Calculated properties

We ran PET-OMat-S (machine-learned potential) on Ga2Al3YN6 in P3m1 and found that its V/N is 9.9 Å3/atom.